First-principles data

triclinic MnMg$_{2}$I$_{3}$Br$_{3}$ in P1, No. 1
functional: PBEsol
largest atomic spin magnetic moment: 4.335 μB

FeAs2O in Pmc21
functional: r²SCAN+rVV10
largest atomic spin magnetic moment: 3.182 μB

Mg2FeTaO6 in R3
functional: PBEsol+SOC
remark: not the ground state
largest atomic spin magnetic moment: 3.954 μB
largest orbital moment magnitude on any atom: 0.018 μB

tetragonal AgTbTe$_{2}$ in P-42$_{1}$m, No. 113, (100)-oriented surface, thickness t = 13.9 Å
functional: PBEsol
remark: not the ground state
largest atomic spin magnetic moment: 5.816 μB

rhombohedral NbSb$_{13}$Te$_{21}$ in R3, No. 146
functional: r²SCAN
largest atomic spin magnetic moment: 1.538 μB

trigonal Mn$_{2}$Li$_{14}$O$_{9}$ in P-3, No. 147
functional: HSE06
largest atomic spin magnetic moment: 4.063 μB

zircon-type VHoO$_{4}$, (100)-oriented surface, thickness t = 7.1 Å
functional: rev-vdW-DF2+U
largest atomic spin magnetic moment: 3.938 μB

orthorhombic VTiO$_{4}$ in Imm2, No. 44
functional: PBEsol
largest atomic spin magnetic moment: 0.785 μB

monoclinic TiBr$_{2}$ in C2/m, No. 12, point defect $\mathrm{Ti_{i}}$ (q = 0), 36 atoms per supercell
functional: r²SCAN+D3(BJ)
largest atomic spin magnetic moment: 1.599 μB

orthorhombic Al$_{4}$P$_{3}$As in Amm2, No. 38, point defect $\mathrm{v_{P}}$ (q = 0) (site 1 of 4), 32 atoms per supercell
functional: vdW-DF-C09
largest atomic spin magnetic moment: 0.171 μB

rhombohedral CrScS$_{3}$ in R-3, No. 148
functional: mBEEF
largest atomic spin magnetic moment: 3.038 μB

hexagonal CoFrF$_{3}$ in P6$_{3}$/mmc, No. 194
functional: r²SCAN
largest atomic spin magnetic moment: 2.673 μB

rhombohedral VSb$_{3}$Se$_{8}$ in R-3m, No. 166, ultrathin sheet, layer count 2
functional: HSE06+D3(BJ)
largest atomic spin magnetic moment: 2.070 μB

PrC3O6H3 in R3m
functional: vdW-DF2
largest atomic spin magnetic moment: 1.879 μB

monoclinic FeY$_{2}$C$_{2}$ in C2/m, No. 12, point defect $\mathrm{v_{C}}$ (q = 0) (next to 2 Fe), 30 atoms per supercell
functional: r²SCAN
largest atomic spin magnetic moment: 2.454 μB

MnPtF6 in R-3, (10-10) surface, 7.6 Å film
functional: PBEsol
remark: not the ground state
largest atomic spin magnetic moment: 3.823 μB

triclinic LiHFeAsO$_{5}$ in P-1, No. 2
functional: TASK
remark: not the ground state
largest atomic spin magnetic moment: 4.325 μB

monoclinic VAlO$_{3}$ in C2/m, No. 12
functional: AM05
largest atomic spin magnetic moment: 1.857 μB

monoclinic TiTa$_{2}$O$_{6}$ in C2/m, No. 12
functional: HSE06
largest atomic spin magnetic moment: 0.923 μB

hexagonal AlNaPH in P6$_{3}$mc, No. 186, point defect $\mathrm{Cu_{i}}$ (q = 0), 72 atoms per supercell
functional: HSE06
largest atomic spin magnetic moment: 0.060 μB

xenotime-type HoAsO$_{4}$
functional: r²SCAN-L
largest atomic spin magnetic moment: 3.833 μB

tetragonal CuAgAsO$_{4}$ in I-4, No. 82, point defect $\mathrm{Ag_{Cu}}$ (q = 0), 28 atoms per supercell
functional: PBEsol
largest atomic spin magnetic moment: 0.484 μB

Ba2NiF6, (0001) film, about 9 Å thick (on the ordered crystal's own axes), with Ca for the outermost Ba
functional: HISS
largest atomic spin magnetic moment: 1.785 μB

hexagonal GdCsS$_{2}$ in P6$_{3}$/mmc, No. 194, point defect $\mathrm{v_{Gd}}$ (q = 0), 32 atoms per supercell
functional: r²SCAN
largest atomic spin magnetic moment: 7.003 μB

monoclinic CrCaF$_{5}$ in C2/c, No. 15
functional: PBEsol
largest atomic spin magnetic moment: 2.466 μB

monoclinic AlGaMg$_{3}$N$_{4}$ in Cc, No. 9, point defect $\mathrm{v_{Mg}}$ (q = 0) (site 3 of 3), 36 atoms per supercell
functional: SCAN+rVV10
largest atomic spin magnetic moment: 0.332 μB

Fe7GaN2 in Fm-3m, neutral Fe vacancy (12-fold site), 40-atom cell
functional: HSE06
largest atomic spin magnetic moment: 3.141 μB

orthorhombic FeYO$_{3}$, (001)-oriented surface, thickness t = 7.7 Å
functional: r²SCAN
largest atomic spin magnetic moment: 4.068 μB

hexagonal AmRbCO$_{5}$ in P6$_{3}$/mmc, No. 194
functional: PBEsol+U
largest atomic spin magnetic moment: 3.429 μB

trigonal Fe$_{2}$TiBa$_{3}$O$_{9}$ in P-3m1, No. 164
functional: r²SCAN
largest atomic spin magnetic moment: 3.449 μB

cubic CoMn$_{2}$Ge in F-43m, No. 216, point defect $\mathrm{Hf_{Co}}$, 1 of 8 replaced
functional: r²SCAN
largest atomic spin magnetic moment: 3.721 μB

Al2V2O7 in C2/c, (001) surface, 4.8 Å film
functional: r²SCAN
largest atomic spin magnetic moment: 0.806 μB